Calculated properties

crystal & symmetry & system & functional & remark & result \\
\hline
Heusler FeCo2In & No. 225 & - & SCAN & - & density of states within about 0.2 eV of the Fermi level 0.762 states/eV per atom; mean Fermi velocity 3.433 10⁵ m/s; spin polarisation near the Fermi level -54.00 %; largest spin moment on one atom 3.000 μB \\
SrMoS3 & No. 221 & at p = 1.5 GPa & r²SCAN & - & density of states within about 0.2 eV of the Fermi level 0.491 states/eV per atom \\
LaZrN2 & No. 166 & (0001) plane strained biaxially by +2.25%, remaining dimensions unchanged & rev-vdW-DF2 & - & density of states within about 0.2 eV of the Fermi level 0.280 states/eV per atom; mean Fermi velocity 7.145 10⁵ m/s; energy relative to the unstrained cell 17.39 meV/atom; mean in-plane stress, positive in tension 8.302 GPa \\
LiNbPtZn & No. 216 & - & GGA-PBEsol & doubtful & mean electronic relative permittivity 27.46; long-wavelength refractive index (mean over directions) 5.240 \\